DFT results

1. a-HfO<sub>2</sub> (6.7 OH/nm²), reaction O-[C6H12BO2]* + HfCl4 → O-HfCl3* + [C6H12BO2]Cl at a full inhibitor layer of pinacolborane (bound by HBpin + H* → BC6H12O2* + H2; 3.3 per nm²), less one molecule per cell,, 1.19 nm² surface unit cell, gas-phase pressure of 10 Pa: transition-state theory on optB88-vdW//r²SCAN+rVV10 (remark: not checked against measurements; one patch of a glass that a learned potential made; with estimated vibrations) lg(r<sub>net</sub> / s⁻¹) per site, competing pathways excluded, T = 150 °C -5.7, lg(r<sub>net</sub> / s⁻¹) per site, competing pathways excluded, T = 250 °C -4.7, lg(r<sub>net</sub> / s⁻¹) per site, competing pathways excluded, T = 350 °C -4.0
2. (2×1)-O/Mo(110) with 1/2 ML of O at 3-fold sites, bis(ethylcyclopentadienyl)ruthenium adsorbed, 1.12 nm² surface unit cell, gas-phase pressure of 10 Pa: transition-state theory on rev-vdW-DF2//r²SCAN+rVV10 (remark: not checked against measurements) log10 of the equilibrium fractional coverage of the molecular (non-dissociated) precursor state at 250 °C, ignoring its reactions -5.2
3. clean Ru(0001) surface, reaction [C8H17S]* + Ru(EtCp)2 → EtCp* + [C8H17S]Ru(EtCp) (Ru(EtCp)2 = bis(ethylcyclopentadienyl)ruthenium) at a full inhibitor layer of 1-octanethiol (bound by OctSH → C8H17S* + ½ H2; 5.7 per nm²), 1.57 nm² periodic slab model: optB88-vdW//r²SCAN+rVV10 (remark: not checked against measurements; an inhibitor lifts off the surface, over an unknown barrier; from a constrained structure, not a true saddle) apparent activation energy relative to the separated reactants 7.59 eV, ΔE‡ (from the adsorbed state) 8.20 eV
4. amorphous SiO2 with 4.1 OH per nm², H2O adsorbed on a full inhibitor layer of butyl(dimethylamino)dimethylsilane (bound by SiMe2(nBu)(NMe2) + H* → SiC6H15* + C2H7N; 2.1 per nm²), 1.45 nm² cell: r²SCAN+rVV10 (remark: one patch of a glass that a learned potential made; the slab has a lower form) shortest adsorbate–surface O–H distance (O of the adsorbate, H of the surface) 1.66 angstrom, shortest adsorbate–surface H–O distance (H of the adsorbate, O of the surface) 1.90 angstrom, adsorbate net charge from Bader analysis 0.00 e
5. bare CoSi<sub>2</sub>(111) slab with a Si-Co-Si top trilayer, tetrakis(dimethylamido)hafnium adsorbed on a full inhibitor layer of (dimethylamino)trimethylsilane (bound by SiMe3(NMe2) → SiC5H14N* + H*; 2.7 per nm²), less one molecule per cell,, 1.10 nm² surface unit cell, gas-phase pressure of 10 Pa: transition-state theory on optB88-vdW//r²SCAN+rVV10 (remark: not checked against measurements; with estimated vibrations) log10 of the equilibrium fractional coverage of the molecular (non-dissociated) precursor state at 250 °C, ignoring its reactions -1.4
6. β-Si3N4(0001) with 6.0 OH and 6.0 NH per nm², carrying the product of O-H* + RuCp2 → O-Ru(C5H5)* + CpH, H2 adsorbed, 1.50 nm² surface unit cell, gas-phase pressure of 10 Pa: transition-state theory on r²SCAN+rVV10 (remark: not checked against measurements; the slab has a lower form) log10 of the equilibrium fractional coverage of the molecular (non-dissociated) precursor state at 250 °C, ignoring its reactions -5.5
7. clean Cu(111) surface, tetrakis(dimethylamido)hafnium adsorbed on a full inhibitor layer of isopropanol (bound by iPrOH → C3H7O* + ½ H2; 3.4 per nm²), less one molecule per cell,, 1.48 nm² periodic slab model: optB88-vdW//r²SCAN+rVV10 (remark: not checked against measurements) adsorption energy of the intact molecule, negative when bound -1.13 eV
8. bare TiN(100), MoO2Cl2 adsorbed on a full inhibitor layer of isopropanol (bound by iPrOH → C3H7O* + ½ H2; 5.0 per nm²), 1.78 nm² cell: transition-state theory on optB88-vdW//r²SCAN+rVV10 (remark: not checked against measurements; its electronic state is in doubt; the adsorbed precursor is ionized, so this holds only at about one per cell; with estimated vibrations) E<sub>a</sub>(molecular desorption, 400 °C) in the Arrhenius rate law 0.86 eV, log10 of the first-order rate constant for molecular desorption in s⁻¹ at 250 °C 8.1, log10 of the first-order rate constant for molecular desorption in s⁻¹ at 400 °C 10.0, log10 of the first-order rate constant for molecular desorption in s⁻¹ at 550 °C 11.1
9. hydroxylated monoclinic ZrO2(-111), with 4.5 bridging OH per nm², carrying the product of O-H* + Mo(MeCp)(CO)2(NO) → O-Mo(CO)2(NO)* + MeCpH, reaction Mo(CO)2(NO)* + H2 → Mo(CO)(NO)(H2)* + CO (with further changes of bonds, with the co-reactant's H-H bond parted), 1.33 nm² periodic slab model: HSE06-D3(BJ)//r²SCAN+rVV10 (remark: not checked against measurements; the reference surface relaxed to a lower form) ΔE‡ (from the adsorbed state) 0.91 eV, apparent activation energy relative to the separated reactants 0.81 eV, reaction energy from the separated reactants to the adsorbed products 0.74 eV
10. bare NiSi(010), in the setting Pnma, whose b is the shortest axis, reaction MoO2Cl2 → MoOCl2* + O* at a full inhibitor layer of aniline (bound by aniline → C6H6N* + H*; 2.7 per nm²), less one molecule per cell,, 1.13 nm² cell: r²SCAN+rVV10 (remark: the slab has a lower form) Mo–O distance between the reacting atoms in the transition state 2.33 angstrom, O–Si distance between the reacting atoms in the transition state 1.71 angstrom
11. bare Pt(111), reaction MoCl5 → MoCl4* + Cl* at a full inhibitor layer of pyridine (bound by pyridine → C5H4N* + ½ H2; 4.2 per nm²), 1.67 nm² cell, gas at 10 Pa: transition-state theory on rev-vdW-DF2//r²SCAN+rVV10 (remark: not checked against measurements; each molecule is taken to wait as the bound ion; the adsorbed precursor is ionized, so this holds only at about one per cell; with estimated vibrations) Arrhenius activation energy referenced to the adsorbed state at 400 °C 1.26 eV, log10 of the rate constant from the adsorbed state in s⁻¹ at 400 °C 2.5, log10 of the forward turnover frequency in s⁻¹ at 400 °C, neglecting the reverse reaction 2.2
12. bare Co(0001), reaction CoCp(CO)2 → Co(C5H5)(CO)* + CO* (CoCp(CO)2 = dicarbonyl(cyclopentadienyl)cobalt) at a full inhibitor layer of (dimethylamino)trimethylsilane (bound by SiMe3(NMe2) → SiC5H14N* + ½ H2; 2.0 per nm²), less one molecule per cell,, 1.47 nm² cell: r²SCAN+rVV10 smaller reactive Co-C separation at the transition state 1.91 angstrom, longer reacting Co-C distance at the transition state 2.35 angstrom, r‡(Co–Co) of the reacting pair 2.40 angstrom
13. clean (001) surface of C54-TiSi<sub>2</sub>, H2 adsorbed on a full inhibitor layer of trimethoxy(propyl)silane (bound by Si(nPr)(OMe)3 → SiC5H13O2* + CH3O*; 1.3 per nm²), 1.57 nm² periodic slab model: transition-state theory on r²SCAN+rVV10 (remark: this method missed its lab check on layers' densities and losses; the slab has a lower form) E<sub>a</sub>(molecular desorption, 250 °C) in the Arrhenius rate law 0.27 eV, log10(ν<sub>des</sub> / s⁻¹) for desorption of the intact molecule at 250 °C 14.8, log10 of the first-order rate constant for molecular desorption in s⁻¹ at 150 °C 11.6, log10 of the first-order rate constant for molecular desorption in s⁻¹ at 250 °C 12.2, log10 of the first-order rate constant for molecular desorption in s⁻¹ at 350 °C 12.6, log10 of the first-order rate constant for molecular desorption in s⁻¹ at 450 °C 12.9
14. bare cubic TaN(100), distorted, reaction Hf(OiPr)4 → Hf(OiPr)3* + OiPr* (Hf(OiPr)4 = tetraisopropoxohafnium), 1.54 nm² periodic slab model: r²SCAN+rVV10 (remark: this method missed its lab check on barriers; a structure isn't fully relaxed; the ideal slab's distortion is peculiar to this cell) ΔE‡ (from the adsorbed state) 1.85 eV, apparent activation energy relative to the separated reactants -3.06 eV
15. amorphous WO3 with 4.1 OH per nm² (a model of tungsten's native oxide), reaction O-H* + MoO2Cl2 → O-MoO2Cl* + HCl at a full inhibitor layer of 3-hexyne (bound by hexyne + H* → C6H11*; 2.7 per nm²), less one molecule per cell,, 1.46 nm² cell: HSE06-D3(BJ)//r²SCAN+rVV10 (remark: not checked against measurements; one patch of a glass that a learned potential made) reaction energy from the separated reactants to the adsorbed products -0.35 eV, overall reaction energy, separated reactants to separated products -0.02 eV
16. Cu<sub>2</sub>O(100) surface bearing 5.6 bridging OH groups per nm², representing the native oxide of copper, reaction O-H* + HfCl4 → O-HfCl3* + HCl at a full inhibitor layer of acetylacetone (enol) (bound by Hacac + OH* → C5H7O2* + H2O; 2.8 per nm²), less one molecule per cell,, 1.43 nm² surface unit cell, gas-phase pressure of 10 Pa: transition-state theory on optB88-vdW//r²SCAN+rVV10 (remark: not checked against measurements; the inhibitors move aside, over an unknown barrier; with estimated vibrations) Arrhenius activation energy referenced to the adsorbed state at 250 °C 1.11 eV, base-10 logarithm of the reactive sticking coefficient, 250 °C 0.0
17. Si<sub>0.5</sub>Ge<sub>0.5</sub>(100) surface with each dimer's Si bearing OH and its Ge bearing H, on alternate sides of the dimer row, HfCl4 adsorbed on a full inhibitor layer of (dimethylamino)trimethylsilane (bound by SiMe3(NMe2) + H* → SiC3H9* + C2H7N; 3.3 per nm²), less one molecule per cell,, 1.22 nm² periodic slab model: ωB97M-V//r²SCAN+rVV10 (remark: not checked against measurements; one random arrangement of the alloy) adsorption energy of the intact molecule, negative when bound -1.34 eV
18. 4H-SiC(0001), with one H on each top Si atom, methoxo(methyl)bis(methylcyclopentadienyl)hafnium adsorbed, 0.98 nm² cell: transition-state theory on r²SCAN+rVV10 (remark: not checked against measurements; on the hexagonally stacked one of this polytype's two terraces) log10 of the first-order rate constant for molecular desorption in s⁻¹ at 150 °C 12.0
19. amorphous MoO3 with 4.1 OH per nm² (a model of molybdenum's native oxide), reaction Ru(tmm)(CO)3 → Ru(tmm)(CO)2* + CO (Ru(tmm)(CO)3 = tricarbonyl(trimethylenemethane)ruthenium) at a full inhibitor layer of pyridine (bound by pyridine → C5H4N* + H*; 2.0 per nm²), 1.46 nm² cell: rev-vdW-DF2//r²SCAN+rVV10 (remark: not checked against measurements; its electronic state is in doubt; one patch of a glass that a learned potential made) apparent activation energy relative to the separated reactants 0.93 eV, transition-state destabilization by the inhibitor (positive if raised), inhibited minus uninhibited surface at their respective best sites 0.07 eV, reaction energy from the separated reactants to the adsorbed products 0.65 eV, overall reaction energy, separated reactants to separated products 0.99 eV
20. clean W(110) surface, (cyclopentadienyl)tris(dimethylamido)hafnium adsorbed on a full inhibitor layer of (dimethylamino)dimethyl(octyl)silane (bound by SiMe2(nOct)(NMe2) → SiC11H26N* + CH3*; 1.3 per nm²), less one molecule per cell,, 1.48 nm² periodic slab model: r²SCAN+rVV10 (remark: the inhibitors move aside, over an unknown barrier) shortest adsorbate–surface C–W distance (C of the adsorbate, W of the surface) 2.15 angstrom, h(Hf) of the precursor above the uppermost heavy atom of the unperturbed layer 0.5 angstrom, adsorbate net charge from Bader analysis -1.05 e
21. NiAl (110), bare, reaction [C4H9S]* + MoO2Cl2 → Cl* + [C4H9S]MoO2Cl at a full inhibitor layer of butanethiol (bound by BuSH → C4H9S* + ½ H2; 6.5 per nm²), 0.92 nm² surface unit cell, gas-phase pressure of 10 Pa: transition-state theory on rev-vdW-DF2//r²SCAN+rVV10 (remark: not checked against measurements; a lower path may exist; an inhibitor lifts off the surface, over an unknown barrier; from a constrained structure, not a true saddle; includes a rearrangement of the surface; the top may be a constrained point on the way into the layer; with estimated vibrations) lg(r<sub>net</sub> / s⁻¹) per site, competing pathways excluded, T = 250 °C -12.1, lg(r<sub>net</sub> / s⁻¹) per site, competing pathways excluded, T = 400 °C -9.7, lg(r<sub>net</sub> / s⁻¹) per site, competing pathways excluded, T = 550 °C -8.1
22. hydroxylated (0001) face of hexagonal La<sub>2</sub>O<sub>3</sub> at an areal OH density of 10.0 nm⁻², reaction Hf(NMe2)4 → Hf(NMe2)3* + NMe2* (Hf(NMe2)4 = tetrakis(dimethylamido)hafnium), 1.20 nm² surface unit cell, gas-phase pressure of 10 Pa: transition-state theory on r²SCAN+rVV10 (remark: this method missed its lab check on sticking probabilities; a lower path may exist; includes a rearrangement of the surface; the product can fall back, so it assumes a further step that takes 1 s; the slab has a lower form; the surface has many forms, and lower ones may exist; with estimated vibrations) lg(r<sub>net</sub> / s⁻¹) per site, competing pathways excluded, T = 150 °C -5.1, lg(r<sub>net</sub> / s⁻¹) per site, competing pathways excluded, T = 250 °C -6.2, lg(r<sub>net</sub> / s⁻¹) per site, competing pathways excluded, T = 350 °C -8.6, lg(r<sub>net</sub> / s⁻¹) per site, competing pathways excluded, T = 450 °C -10.3
23. amorphous TiO<sub>2</sub> carrying chemisorbed O-MoH(C<sub>5</sub>H<sub>5</sub>)<sub>2</sub>* (from MoCp2H2 + O-H*, H<sub>2</sub> eliminated), 4.1 OH per nm², reaction MoH(C5H5)2* + H2 → MoH2(C5H5)* + CpH, 1.46 nm² periodic slab model: rev-vdW-DF2//r²SCAN+rVV10 (remark: not checked against measurements; a lower path may exist; one patch of a glass that a learned potential made; the adsorbed and transition states count from slightly different forms of the surface; the reference surface relaxed to a lower form; the surface rearranged as it relaxed) ΔE‡ (from the adsorbed state) 1.64 eV
24. Si(100)-(2×1), with one H on each dimer atom, carrying the product of Si-H* + Ru(EtCp)(dmpd) → Si-Ru(EtCp)* + Hdmpd, H2 adsorbed, 1.18 nm² cell, gas at 10 Pa: transition-state theory on rev-vdW-DF2//r²SCAN+rVV10 (remark: not checked against measurements; the reference surface relaxed to a lower form) log10 of the equilibrium fractional coverage of the molecular (non-dissociated) precursor state at 250 °C, ignoring its reactions -4.9